Computed values

- AgTlB<sub>4</sub>C<sub>4</sub> (space group #10): GGA-PBE mean distance from the Tl site to its 2 nearest neighbours 2.684 Å